| formula | functional | remark | surface reaction energy ΔE, each adsorbate in its own cell [eV] |
|---|---|---|---|
| cyclo[C(CH₂CH₃)(O)CHCHCHCH](ad) → C5H4Et(ad) + O(ad) on ruthenium (10-15) | r²SCAN+rVV10//rev-vdW-DF2 | not checked against measurements | -1.44 |